Crystal, Symmetry, Method, Other spins edge below the valence band top [eV], Other spins edge above the conduction band bottom [eV]
C26H36CoN2O14, #2, r²SCAN+rVV10, 0.83, 0.44